With MACE-MPA-0 (machine-learned potential), we obtain for Ir5Co2SiGe3 [No. 156] a volume of 14.6 Å³ per atom.
Calculations on TiNi4 [R-3m] with r2SCAN meta-GGA yield a formation energy of 0.04 eV per atom.